{"compound": "ScTi2Al3", "space_group": "Imma", "method": "r2SCAN meta-GGA", "elastic constant (C44) [GPa]": 105, "elastic constant (C55) [GPa]": 72.5, "elastic constant (C66) [GPa]": 107}
{"compound": "Sc6NiTe2", "space_group": "P-62m", "method": "r2SCAN meta-GGA", "electrons per atom (filled shells, Sc 3d)": 2.0, "band centre from the Fermi level (filled shells, Sc 3d) [eV]": -1.43, "electrons per atom (filled shells, Ni 3d)": 8.8, "band centre from the Fermi level (filled shells, Ni 3d) [eV]": -2.29, "electrons per atom (filled shells, Te 5s)": 1.7, "band centre from the Fermi level (filled shells, Te 5s) [eV]": -12.78}